Computed values

| compound | symmetry | system | theory | remark | result |
|---|---|---|---|---|---|
| GeHfO₄ | Cmmm, No. 65 | - | GW (G0W0 from PBE) | - | calculated bandgap energy 3.3 eV |
| PZT 50/50 (Pb₂ZrTiO₆) | R3m, No. 160 | - | GGA-PBE | - | formation energy per atom -2.4 eV/atom |
| B2 RuAl | Pm-3m | +2% biaxial strain in the (001) plane | GGA-PBEsol | without LO-TO splitting | ω_max(Γ) 312 cm-1 |
| CuZn₆O₇ | R3m, No. 160 | - | LDA | doubtful | DOS within ~0.4 eV of EF 0.202 states/eV per atom |
| Mg₂CdZnS₄ | I-42m, No. 121 | biaxially strained by +2.4% in the (001) plane | LDA | - | total energy per atom referenced to zero strain 4.513 meV atom⁻¹; average in-plane stress (tensile positive) 1.343 GPa |
| lead chloride (PbCl₂) | - | sheet | RPBE | - | electron affinity χ 4.2 eV |
| magnesium metastannate (MgSnO₃) | R3c, No. 161 | under 5 GPa | r²SCAN | - | mass per unit volume 5.860 g cm⁻³; mean NN distance 2.014 Å; smallest separation between any tin atom and another atom 2.020 Å |
| CoNiO₃ | R-3, No. 148 | - | PBE+U | - | largest on-site spin moment 1.730 Bohr magnetons |
| InGaAlN₃ | P3m1, No. 156 | - | PBEsol+D3 | - | mean atomic volume 12 Å3/atom |
| Pb₂TiVS₆ | Pmm2, No. 25 | ε_biax = +1.6% in the (001) plane, all other strains zero | LDA | - | D(EF) 0.322 states/eV per atom; electron spin polarization in an energy window around EF 74.35 %; largest on-site spin moment 0.719 Bohr magnetons; total energy per atom referenced to zero strain 5.096 meV atom⁻¹; average in-plane stress (tensile positive) 2.360 GPa |
| Cs₂Tl₂I₃Cl₃ | R3m, No. 160 | biaxially strained by +0.5% in the (0001) plane | GGA-PBEsol | - | lattice parameter along the a axis 8.338 Å; lattice constant c 19.95 Å; mass per unit volume 4.817 g cm⁻³; mean NN distance 2.990 Å; minimum first-shell coordination distance d_min of I 2.934 Å; longest I–neighbour distance in the first coordination sphere 3.300 Å |
| MoSeTe | - | sheet, +1.5% uniaxial strain along a shortest lattice vector | Stillinger-Weber (force field) | - | total energy per atom referenced to zero strain 2.095 meV atom⁻¹; uniaxial stress as force per unit width (positive for tension) 1.302 N/m |